Computed values

film of Sr2Ru3O10(100) on AlGa3N4(010) [wurtzite (11-20)] by r2SCAN+rVV10 => shortest interfacial contact distance 1.78 angstrom, interfacial dipole shift -1.50 eV
film of In(101) on TbPO4(100) by r2SCAN+rVV10 => shortest interfacial contact distance 2.52 angstrom, interfacial dipole shift 0.14 eV
film of PrHg(111) on BeO(0001)A by r2SCAN+rVV10 => shortest interfacial contact distance 2.46 angstrom, interfacial dipole shift 0.08 eV
film of Ni3C(01-12) on BiNbO4(110) by r2SCAN+rVV10 => shortest interfacial contact distance 1.88 angstrom, interfacial dipole shift 0.02 eV
Fm-3m Co2MnSi(110) on Amm2 KNbO3(010) by r2SCAN+rVV10 => shortest interfacial contact distance 1.89 angstrom, interfacial dipole shift 0.56 eV
film of CaGa4O7(110) on cubic C(100) by r2SCAN+rVV10 => shortest interfacial contact distance 1.40 angstrom
film of Th(100) on tetragonal HfO2(001) by r2SCAN+rVV10 => shortest interfacial contact distance 2.49 angstrom, interfacial dipole shift -0.63 eV
Pm-3m ScAl3(100) on P4/nmm LaOBr(001) by r2SCAN+rVV10 => shortest interfacial contact distance 2.76 angstrom, interfacial dipole shift 0.38 eV